According to LAK on r2SCAN geometries, a Zn atom (bonded to 5 O; 2.25 Å from the defect) at interstitial H (charge +1; as a hydroxyl; nearest metals Zn at 2.2 Å, Ga at 2.3 Å, In at 2.4 Å, In at 2.6 Å and Zn at 2.7 Å) in amorphous InGaZnO₄ (a-InGaZnO₄) (remark: such values missed their lab check; a learned potential made the glass; the sign means little, as η is near 1) has a ⁶⁷Zn C_Q of 21.9 MHz.